Al4Pt in C2/m, pressure: 10 GPa
functional: LDA
DOS near E_F (about ±0.2 eV): 0.302 states/eV per atom

HfS4Zr, sheet
functional: PBE
calculated smallest direct gap: 1.104 eV

NbO5Ta in Pmm2, -1% [001] uniaxial strain
functional: PBE
electron band mass: 0.65 mₑ

CuHO6P2 in R32
functional: PBE+D3(BJ)
remark: doubtful
DOS near E_F (about ±0.2 eV): 0.112 states/eV per atom

elemental selenium (Se) in Pmc2_1, pressure: 4 GPa
functional: PBEsol
remark: doubtful
average electron speed at the Fermi level: 12.52 10⁵ m/s

MgSeSnTe in P-6m2
functional: rev-vdW-DF2
DOS near E_F (about ±0.2 eV): 0.579 states/eV per atom

B2 FeTi
functional: EAM (force field)
remark: without LO-TO splitting
highest Γ-point phonon frequency: 267 cm-1

Ir4TiZr in F-43m, pressure: 20 GPa
functional: PET-OMAD-S (machine-learned potential)
atomic volume: 15.0 A^3/atom